{"formula": "ordered AlP0.5As0.5", "sg": "R3m", "case": "(11-20) surface plane, 5.9 Å film", "xc": "DFT-LDA", "electron affinity χ [eV]": 5.2}